Compound & Case & Method & Remark & Lattice thermal conductivity at 300 K (with only the defect's mass change) [W/(m K)] \\
\hline
3C-carborundum & C-site Co, charge +1, Co relaxed off the site, like an interstitial beside a vacancy, no free-carrier scattering, 1e20 defects/cm³ & r2SCAN + T-matrix and Boltzmann transport & this method missed its lab check on dopants that give free carriers; may not be converged in the phonon mesh & 267 \\